Simulation summary

r2SCAN gives CaMg2Au8 (space group C2/m) a calcium 3d density of states at the Fermi energy per eV per calcium atom of 0.29 and a gold 5d density of states at the Fermi energy per eV per gold atom of 0.049.
r2SCAN predicts that MgPd2Al2 (space group P4/mbm) has a CIELAB lightness L* of 79, a redness (a*) of -1, a b* value of 0.00 and a C*_ab of 1.
r2SCAN+U+rVV10 gives K2CoI4 (space group P21/m) an E_form of -1.09 eV/atom.
r2SCAN+rVV10 shifted to the HSE06 gap predicts that C13H10BrNO2 (space group P-1) has a n (λ = 589 nm, E at 8° to a) of 1.63, a RI at 589 nm (close to the ab-plane normal) of 2.04 and an index of refraction at 589 nm for light polarized almost perpendicular to the ac-plane of 2.19.
r2SCAN gives SrPd3As (space group P4/nmm) an ε_2 at 3 eV excluding the intraband (Drude) term of 12 and an ε_2 at 5 eV excluding the intraband (Drude) term of 4.8.
r2SCAN predicts that Ce3NiPt2In3 (space group P-62m) has a per-atom electron population of the occupied Pt(5d) states of 8.9, a DOS-weighted average of E − E_F over occupied Pt 5d states of -3.44 eV, a per-atom electron population of the occupied In(5s) states of 1.2, a DOS-weighted average of E − E_F over occupied In 5s states of -5.60 eV, a per-atom electron population of the occupied In(5p) states of 2.1 and a DOS-weighted average of E − E_F over occupied In 5p states of -2.36 eV.
r2SCAN gives Fe2Pt9Zn (space group P4/mmm) a magnetic moment per atom of 0.00 μ_B/atom.
r2SCAN+rVV10 predicts that K3Sm2ErTe6 (space group C2/m) has a distance between the nearest erbium and tellurium atoms of 3.08 angstrom, a distance between the nearest samarium and tellurium atoms of 3.14 angstrom and a distance between the nearest potassium and tellurium atoms of 3.46 angstrom.
r2SCAN gives La2Au3Sn6 (space group I4mm) a distance between the nearest gold and tin atoms of 2.63 angstrom, a closest Sn–Sn contact distance of 2.89 angstrom and a distance between the nearest lanthanum and tin atoms of 3.35 angstrom.
r2SCAN predicts that Sc2MnIn (space group P4/mmm) has a magnetic moment on the scandium atom of -0.30 μB and a magnetic moment on the manganese atom of 3.95 μB.
r2SCAN predicts that Cu3Ag (space group Imma) has a worst-axis resistivity scaling figure of merit ρ_0 × λ of 7.83 ×10⁻¹⁶ Ω m².
r2SCAN predicts that La2(HPO3)3 (space group Pnma) has an electron effective mass along c of 47 m₀.